First-principles data

| Formula | Theory | Result |
|---|---|---|
| I41md NbAs(101) on P63/mmc InGaO3(10-10) | r²SCAN+rVV10 | shortest distance across 1.95 Å; interface dipole 0.223 eV |
| cubic TmAu (100)/orthorhombic SrBi2Ta2O9 (100) interface | r²SCAN+rVV10 | shortest distance across 2.05 Å; interface dipole -1.63 eV |
| cubic HfN (100)/cubic LaAlO3 (110) interface | r²SCAN+rVV10 | shortest distance across 2.08 Å; interface dipole -0.818 eV |
| hexagonal NdGa2 (0001)/γ-Sr2GeSe4 (010) interface, fit 2 | r²SCAN+rVV10 | shortest distance across 2.57 Å; interface dipole 1.05 eV |
| cubic NiAl (111)/cubic Ge (111) interface, fit 2 | r²SCAN+rVV10 | shortest distance across 2.32 Å; interface dipole 0.176 eV |
| Pmc21 ScAlN2(010) [wurtzite (10-10)] on P3221 SiO2(01-11), fit 3 | r²SCAN+rVV10 | shortest distance across 1.72 Å |
| orthorhombic LaRh (010)/tetragonal AgGaSe2 (110) interface | r²SCAN+rVV10 | shortest distance across 2.39 Å; interface dipole -1.77 eV |
| cubic C (110)/cubic GaSb (110) interface | r²SCAN+rVV10 | shortest distance across 1.98 Å |
| Fm-3m Rh(110) on Pnma Ca2Ge(011) | r²SCAN+rVV10 | shortest distance across 2.45 Å; interface dipole 2.07 eV |
| Fm-3m Cu(111) on P-3c1 Mg4Nb2O9(0001), fit 2 | r²SCAN+rVV10 | shortest distance across 2.27 Å; interface dipole 1.42 eV |
| hexagonal Mg (0001)/wurtzite-stannite Cu2ZnSiS4 (010) interface | r²SCAN+rVV10 | shortest distance across 2.56 Å; interface dipole -0.258 eV |
| A15 Nb3Te (110)/α-SrTa2O6 (001) interface | r²SCAN+rVV10 | shortest distance across 2.02 Å; interface dipole 0.190 eV |
| hexagonal MoC (10-11)/orthorhombic Sb2S3 (100) interface | r²SCAN+rVV10 | shortest distance across 2.20 Å; interface dipole -0.891 eV |
| fcc Cu (100)/monoclinic MgGeO3 (110) interface, fit 2 | r²SCAN+rVV10 | shortest distance across 1.99 Å; interface dipole 0.344 eV |
| B2 NdHg (100)/cubic Mg3P2 (100) interface | r²SCAN+rVV10 | shortest distance across 2.75 Å; interface dipole -0.700 eV |
| cubic LaSe (100)/orthorhombic YF3 (010) interface | r²SCAN+rVV10 | shortest distance across 2.58 Å; interface dipole -0.0711 eV |